Computed values

Within PBEsol, RbCuS in P6_3/mmc is found to have a reciprocal of the direction-averaged inverse hole effective mass of 0.220 m_e, a VRH shear modulus G of 28.23 GPa, a Young's modulus (Voigt–Reuss–Hill average) of 70.51 GPa, a stiffness matrix element C11 of 113.5 GPa and a stiffness matrix element C12 of 41.11 GPa. SnZnS2 in P63mc was studied in optB88-vdW, where its reciprocal of the direction-averaged inverse hole effective mass equals 0.604 m_e. Within r2SCAN+D3(BJ), ordered AlSBr0.25Cl0.25I0.5 in P1 (remark: doubtful) is found to have a reciprocal of the direction-averaged inverse hole effective mass of 0.731 m_e. Within r2SCAN, ordered Sn0.5Ge0.25Si0.25O2 in C2/m is found to have a reciprocal of the direction-averaged inverse hole effective mass of 1.393 m_e. Within r2SCAN, aluminum niobate in Cmmm is found to have a reciprocal of the direction-averaged inverse hole effective mass of 1.636 m_e. Within r2SCAN, BeZn4Te5 in I-4m2 is found to have a reciprocal of the direction-averaged inverse hole effective mass of 0.268 m_e. Mg4ZnS2Te2Se in Cm was studied in PBEsol, where its reciprocal of the direction-averaged inverse hole effective mass equals 0.630 m_e, its VRH shear modulus G equals 16.43 GPa, its Young's modulus (Voigt–Reuss–Hill average) equals 44.27 GPa, its highest Gamma-point phonon wavenumber of the calculated cell equals 354.5 cm⁻¹, its mixing enthalpy with respect to Imm2 Mg4ZnS2Se3 and Imm2 Mg4ZnS2Te3 equals -2.107 meV per atom and its Poisson's ratio ν_H in the Hill approximation equals 0.347. GaAl4P2N3 in C2 was studied in r2SCAN+D3(BJ), where its reciprocal of the direction-averaged inverse hole effective mass equals 1.648 m_e.